First-principles data

formula & space group & system & theory & remark & result \\
\hline
amorphous phase of InGaZnO₄ (3 K/ps quench) & - & O atom (bonded to 1 In, 1 Ga and 1 Zn; 3.68 Å from the defect) at an O vacancy (charge +2; the missing O was bonded to 1 In, 1 Ga and 2 Zn; nearest metals Zn at 1.8 Å, Zn at 1.8 Å, Ga at 2.7 Å, In at 3.0 Å and Zn at 3.0 Å) & r²SCAN & not checked against measurements; a learned potential made the glass; includes a lasting rearrangement of the glass; without the cell's charged background, about 0.2 eV higher per unit of positive charge; with the core hole its sign may differ & initial-state chemical shift of the O 1s binding energy from its mean in the defect-free film -0.45 eV; change in the atom's initial-state O 1s binding energy on introducing the defect 0.07 eV \\
wurtzite GaN with Lu on 8.33% of the cation sites & - & stress-free, one quasi-random Ga44Lu4N48 cell & LDA & not checked against measurements & longitudinal wave velocity along the c axis at constant electric displacement 7.28 km s⁻¹ \\
splitting of the Si–Br bond in Si(SiH₃)₃–Br (a cluster mimicking Si after halogen-based etching) on reaction with NH₃ under aqueous conditions & - & 3 further explicit waters, etchant at 1 mol/L, associative path & r2SCAN-D4/SMD//B3LYP-D4 & this method missed its lab check & activation free energy at 25 °C (largest rise from the reactants or any earlier minimum) 47.9 kJ mol⁻¹; log10 k (Eyring, per bond, k in s⁻¹, 25 °C, 1 M etchant) 4.4 \\
CHCF on Ir(111) & - & - & RPBE//rev-vdW-DF2 & the same calculation in rev-vdW-DF2 missed its lab check on binding energies & adsorption free energy in the harmonic approximation at 200 °C and 10 Pa -1.63 eV; adsorption free energy in the harmonic approximation at 300 °C and 10 Pa -1.36 eV; adsorption free energy in the harmonic approximation at 400 °C and 10 Pa -1.10 eV \\
amorphous In-Ga oxide (In:Ga = 1:2) & - & O atom (bonded to 3 Ga; 2.74 Å from the defect) at an O vacancy (charge 0; the missing O was bonded to 2 In and 2 Ga; nearest metals Ga at 1.5 Å, In at 1.9 Å, In at 2.3 Å, Ga at 2.5 Å and Ga at 3.4 Å) & r²SCAN & such values missed their lab check; a learned potential made the glass & ¹⁷O QCC (C_Q) 4.69 MHz; EFG asymmetry parameter η 0.39 \\
(0001) surface of β-Si₃N₄ covered by 6.0 NH₂ and 6.0 NH per nm² & - & reaction N-AlMe2* + NH3 → N-AlMe(NH2)* + CH4 (co-reactant's ligand exchange; following N-H* + AlMe3 → N-AlMe2* + CH4; the grafted Al is bonded to one N and two NH2 of the surface), 1.50 nm² cell & transition-state theory on r2SCAN+rVV10 & this method missed its lab check on barriers & lg(r/s⁻¹) per free surface site, gas → TS, 1 Torr, 100 °C -15.2; lg(r/s⁻¹) per free surface site, gas → TS, 1 Torr, 200 °C -11.5; lg(r/s⁻¹) per free surface site, gas → TS, 1 Torr, 300 °C -9.1; lg(r/s⁻¹) per free surface site, gas → TS, 1 Torr, 400 °C -7.4; log10(k/s⁻¹) from the adsorbed state at 100 °C -9.7; log10(k/s⁻¹) from the adsorbed state at 200 °C -5.1 \\
sixth intermediate in the aqueous cleavage of the Si-N bond of SiF2-NH in the ring SiF2NH(SiH2NH)2 (a cluster model of silicon nitride) by acid hydrolysis with H3O⁺ & - & 3 further explicit waters, etchant at 1 mol/L, associative path; at this point: adduct & ωB97M-V/SMD//B3LYP-D4 & - & WBI of the Si–N bond to the leaving group 0.45; net atomic charge of the silicon centre from intrinsic atomic orbitals 1.89 e; IAO partial charge of the leaving nitrogen atom -0.94 e \\
a-SiCN:H with 39 at.% H (modeled as Si₃₆N₂₂C₂₈H₅₄) & - & reaction Si-H + NH3 → Si-NH2 + H2 of one molecule with one Si-H bond, at one 1.49 Å bond picked as typical, with the attacked Si bonded to 2 H and 2 C, and the leaving H to 1 Si & r2SCAN on r2SCAN+rVV10 geometries & not checked against measurements; the glass is a bond-switching model; includes a lasting rearrangement of the glass & pre-reactive complex energy relative to the separated reactants (free molecule and empty glass) -0.02 eV \\
anatase TiO2 with 1 Al for Ti and 1 Sb for Ti in 16 formula units & - & lowest arrangement found, stress-free, space group Pmm2, the ideal anatase cell's axes a ≤ b & GGA-PBEsol & the same calculation in r2SCAN+rVV10 missed its lab check & soft-mode wavenumber along a 246 cm^-1; soft TO mode frequency for E ∥ b 201 cm^-1; soft-mode wavenumber along c 313 cm^-1; soft-mode fraction of the ionic dielectric constant along a 0.59; proportion of the ionic dielectric response along b arising from the soft phonon 0.18; soft-mode fraction of the ionic dielectric constant along c 0.24 \\
NH₂/H-terminated GaN(101̄0) (one NH₂ on each top-layer Ga, one H on each top-layer N) & - & surface Ga atom (bonded to 4 N; 1.7 Å below the surface's top heavy atom; one of 6 alike) & r2SCAN on r2SCAN+rVV10 geometries & - & ground-state QTAIM charge of Ga 1.64 e; final-state Bader charge of Ga, including the core-hole charge 1.97 e \\
aqueous [Co(NH3)3(OH)]⁺ & - & tetrahedral, quartet & ωB97M-V/SMD//B3LYP-D4 with no outer waters & - & intrinsic atomic orbital (IAO) charge of the Co atom 1.34 e; mean IAO partial charge per coordinated ammonia molecule 0.14 e; IAO partial charge of the OH ligand -0.78 e; maximum hydrogen IAO charge 0.372 e; atomic spin population of cobalt 2.73 \\
reaction Ni(tmeda)Cl2* + SiCl3* → Ni(tmeda)Cl* + SiCl4* on Ni-terminated δ-Ni2Si(100) (axes b < a < c) & - & tmeda: tetramethylethylenediamine & harmonic transition-state theory on rev-vdW-DF2 & this method missed its lab check on barriers; only an estimate, as no saddle converged; further bonds break past the saddle & log10 of the forward rate constant in site⁻¹ s⁻¹ at 200 °C and unit coverages 4.7; log10 of the forward rate constant in site⁻¹ s⁻¹ at 300 °C and unit coverages 6.2; log10 of the forward rate constant in site⁻¹ s⁻¹ at 400 °C and unit coverages 7.2; log10 of the reverse rate coefficient in s⁻¹ per surface site at 300 °C, for unit coverages of the reacting species 3.8 \\
Sc-doped t-Hf₀.₅Zr₀.₅O₂ (P42/nmc) with 6.25% cation substitution, 1.56% charge-compensating and 3.12% uncompensated O vacancies per O site & - & stress-free, one quasi-random Hf15Zr15Sc2O61 cell & r2SCAN+rVV10 & the tetragonal cell is distorted, and is tetragonal only on average & theoretical density 8.022 g/cm3; effective phonon frequency of the polar modes 219 cm^-1 \\
amorphous Ta₂O₅ surface with an OH density of 4.7 nm⁻² & - & reaction O-H* + Ru(EtCp)2 → O-Ru(EtCp)* + EtCpH (Ru(EtCp)2 = bis(ethylcyclopentadienyl)ruthenium) at a full inhibitor layer of butylphosphonic acid (bound by BuPO3H2 + OH* → PC4H10O3* + H2O; 4.7 per nm²), less one molecule per cell,, 1.27 nm² cell & HSE06-D3(BJ)//r2SCAN+rVV10 & not checked against measurements; from a constrained structure, not a true saddle; one patch of a glass that a learned potential made; the reference layer relaxed to a lower form; the slab has a lower form & apparent activation energy relative to the separated reactants 2.45 eV; E_TS − E_IS, with the adsorbed state as initial state (IS) 3.24 eV; transition-state energy difference between the inhibited and uninhibited surfaces (inhibited − uninhibited, each at its best site) 2.36 eV \\
monoclinic zirconium oxide & - & V(Zr)–V(O) complex, charge -3, spin 1/2, on the O site with 3 Zr at a mean 2.09 Å, about C1 symmetry, nucleus: Zr with 6 O at 2.04 to 2.26 Å, with the most spin & PBEsol on HSE06 geometries & hardly checked against measurements for such a metal; the orbital term is left out, and may be large; the isotropic part lacks core polarization & ⁹¹Zr anisotropic hyperfine coupling constant b (A∥ = a + 2b) -15.0 MHz \\
amorphous InGaZnO_x (In/Ga/Zn molar ratio 3/1/2) & - & In atom (bonded to 5 O; to 6 O without the defect; 3.21 Å from the defect) at interstitial H (charge -1; as a hydroxyl; nearest metals In at 2.3 Å, In at 2.4 Å, In at 2.4 Å, In at 2.8 Å and In at 2.9 Å) & r²SCAN & such values missed their lab check, which had only other elements; a learned potential made the glass; it may ionize in a larger cell; metals trap two of the electrons, and in HSE06 such forms are almost never as stable as charge +1; the sign means little, as η is near 1 & ¹¹⁵In quadrupolar coupling constant C_Q 162 MHz; EFG asymmetry parameter η 0.99 \\
aqueous reaction Si(OH)₃-OH + HF (Si-O bond cleavage) & - & 1 further explicit water, etchant at 1 mol/L, associative path & ωB97M-V/C-PCM//B3LYP-D4 & this method missed its lab check & activation free energy at 25 °C (largest rise from the reactants or any earlier minimum) 86.9 kJ mol⁻¹; log10 k (Eyring, per bond, k in s⁻¹, 25 °C, 1 M etchant) -2.4 \\
the gas-phase reaction Te(SMe)2 → Te(SMe) + SMe & - & - & a collision-limit estimate on CCSD(T)//PBE0-D3(BJ) & not checked against measurements & upper bound on log10(k∞/s⁻¹) at 200 °C -4.1; upper bound on log10(k∞/s⁻¹) at 300 °C -0.2; upper bound on log10(k∞/s⁻¹) at 400 °C 2.6 \\
MoCl on N-precovered Mo(110) (7.1 N/nm²) & - & 1.12 nm² cell & RPBE//rev-vdW-DF2 & the same calculation in rev-vdW-DF2 missed its lab check on clean surfaces & formation energy w.r.t. Mo(s) + HCl(g) + H₂(g) -0.77 eV; ΔΔE_ads vs. clean surface (positive = weaker binding) -0.32 eV \\
ZnO (wurtzite), Li content 8.33% and Sc content 8.33% of cation sites & - & stress-free, one quasi-random Zn40Li4Sc4O48 cell & r2SCAN+rVV10 & not checked against measurements & longitudinal wave velocity along the c axis at constant electric displacement 5.74 km s⁻¹ \\
bixbyite In2O3 & Ia-3 & Fe on In's site, S6-symmetric In site, neutral, 5 unpaired electrons, 1e20 defects/cm³ & PBEsol (partly with r2SCAN force constants) + T-matrix and Boltzmann transport & the same calculation in r2SCAN missed its lab check; leaves out scattering by the defect's spin or reorientation & lattice thermal conductivity (T = 300 K, boundary mean free path Λ_b = 20 nm) 3.54 W/(m·K); lattice thermal conductivity (T = 300 K, boundary mean free path Λ_b = 100 nm) 5.93 W/(m·K); lattice thermal conductivity (T = 300 K, boundary mean free path Λ_b = 1000 nm) 9.95 W/(m·K) \\
amorphous InGaZnO_x (In/Ga/Zn molar ratio 1/3/2) & - & O atom (bonded to 1 In, 1 Ga and 2 Zn; 2.93 Å from the defect) at an O vacancy holding one H (charge +1; as H on metal; the missing O was bonded to 1 In, 1 Ga and 1 Zn; nearest metals Zn at 1.7 Å, Ga at 2.0 Å, In at 2.6 Å, Ga at 3.1 Å and Ga at 3.2 Å) & r²SCAN & not checked against measurements; a learned potential made the glass; without the cell's charged background, about 0.2 eV higher per unit of positive charge; with the core hole its sign may differ & initial-state chemical shift of the O 1s binding energy from its mean in the defect-free film 0.45 eV; change in the atom's initial-state O 1s binding energy on introducing the defect -0.01 eV \\
reaction RuSi(s) + RuCl4(g) → 2 Ru(s) + SiCl4(g) & - & - & RPBE//rev-vdW-DF2 & this method missed its lab check, putting depositions too far uphill & reaction energy from total electronic energies -3.27 eV; reaction free energy at 200 °C with each gas at 1 bar -3.08 eV; reaction free energy at 300 °C with each gas at 1 bar -3.05 eV; reaction free energy at 400 °C with each gas at 1 bar -3.01 eV \\
gaseous SnMe3(OSiMe3)⁻ & - & doublet, anion of: trimethyl(trimethylsiloxo)tin & ωB97X-D3(BJ) & the ion is at best metastable & largest ∠C–Sn–O 167 deg \\